{"compound": "triclinic C52H32N6", "space_group": "P-1", "method": "DD-RSH-CAM", "theoretical bandgap [eV]": 3.6}
{"compound": "trigonal Co1 Ge4", "space_group": "P3121", "method": "HSE06 hybrid DFT", "theoretical bandgap [eV]": 0.0}